NaMn2SnF9 (space group C2/c, no. 15)
functional: PBE+U
formation enthalpy: -2.78 eV per atom